{"formula": "Bi adatom on free-standing 1L 1H-MoS₂ with a V_Mo + 3V_S defect complex of adjacent sites, cut from the upper face", "case": "where it lands from above", "xc": "r²SCAN+rVV10", "remark": "this method missed its lab check", "z − z_mid, with z_mid the mid-plane of the sheet [Å]": 1.88}
{"formula": "trinickel silicide", "sg": "Pm-3m", "case": "hydrogen trapped by the nickel vacancy, H next to 5 Ni, including the vacancy's formation, H taken from H2 gas, removed Ni referred to the pure element", "xc": "PBEsol on rescaled r²SCAN geometries", "remark": "not checked against measurements", "dissolution energy neglecting zero-point vibrations [eV]": 0.97, "impurity solution energy after r2SCAN zero-point correction [eV]": 1.01}
{"formula": "*SiICH₃ → *SiCH₃ + *I on t-MoSi₂(112) (tetragonal phase, Si-terminated)", "xc": "rev-vdW-DF2", "remark": "this method missed its lab check; the saddle is mainly another motion than the bond's breaking", "Ea from the adsorbed reactant [eV]": 0.12}
{"formula": "cleavage of a bond to H in BHN(C(CH₃)(NCH₃))(CH₃)* forming BN(C(CH₃)(NCH₃))(CH₃)* and H* on ruthenium (10-15)", "xc": "rev-vdW-DF2", "remark": "not checked against measurements; a bond is so stretched that an adsorbate may be little more than its pieces", "energy of reaction with all species adsorbed separately [eV]": -0.50}